DFT results

Formula	Space group	System	Theory	Remark	Result
Ti2MoGe2Si4	C222, #21	-	HSE	-	DOS near EF (about ±0.2 eV) 0.231 states/eV per atom
AgCuAu2Sn2	Cmme, #67	(110) face, 8.0 Å thick film	r²SCAN	-	work function φ 4.51 eV
Zn3As2O8	P-1	-	r²SCAN+D3(BJ)	-	⟨ε∞⟩ 3.433; static refractive index n(0) averaged over directions 1.853
Ba3FeSn2O9	P-3m1, #164	-	HSE	-	average volume per atom 13.5 A^3/atom
Sc4Hf4Bi3As	I4mm	-	EV93	-	calculated bandgap energy 0.00 eV
AgCu	P4/nmm	-	GGA-PBEsol	-	average volume per atom 14.0 A^3/atom
Pd9Au2Ag	P4/mmm, #123	Au-site In (In_Au), x_In = 25%	GGA-PBEsol	-	DOS near EF (about ±0.4 eV) 1.036 states/eV per atom
Hf5Mo5Ge6	P321, #150	neutral missing Mo atom (V_Mo) (14-fold site), 32-atom supercell, referenced to the pure elements	DFT-LDA	doubtful: it includes the strain energy of another functional's geometry	E_f 0.95 eV
YClBr2	C2/m, #12	-	evGW@r²SCAN	-	calculated maximum gap around the Fermi energy 7.108 eV; calculated occupied-unoccupied gap 7.108 eV
Mo3S2Se4	Cm, #8	-	rev-vdW-DF2	-	average volume per atom 19.5 A^3/atom
TiMnSb	Pnma	(001) surface, 11.7 Å film	GGA-PBEsol	-	surface energy 1.84 J/m^2
MnFe2Al3	-	(101)-oriented film, around 8 Å thick, {310} surface in the parent cubic setting, substitutional Ga on the outermost Al sites	GGA-PBEsol	-	DOS near EF (about ±0.2 eV) 1.088 states/eV per atom; largest on-site spin moment 2.781 Bohr magnetons
ordered TiW0.5Mo0.5S4	Pmm2, #25	neutral Mo-on-Ti antisite defect (Mo_Ti) (site 1 of 2), 24-atom supercell, referenced to the pure elements	HSE06+D3(BJ)	doubtful: it includes the strain energy of another functional's geometry	E_f 0.94 eV
CaMgSbI	R-3m, #166	2D slab, 2-layer slab	HSE06+D3	-	calculated smallest valence-to-conduction band gap at the same k-point 2.733 eV; directionally averaged hole effective mass (harmonic mean) 0.299 m_e
ScPt2In	-	(110)-oriented film, roughly 9 Å in thickness, outermost In sites occupied by Al	HSE	-	DOS near EF (about ±0.2 eV) 0.334 states/eV per atom
HfTaSnSe6	Cm, #8	2D slab, 2-layer slab	TM	-	DOS near EF (about ±0.2 eV) 0.241 states/eV per atom